First-principles data

Formula; Symmetry; Method; Remark; Enthalpy of mixing ΔH_mix from the P6/mmm end members La2Pd4Ga3Al3 and La2Pt4Ga3Al3 [meV per atom]
La2Pd3PtGa3Al3; P3m1, trigonal; revTPSS; doubtful: it includes the strain energy of another functional's geometry; -3.166
La2PdPt3Ga3Al3; P3m1, trigonal; revTPSS; doubtful: it includes the strain energy of another functional's geometry; -3.335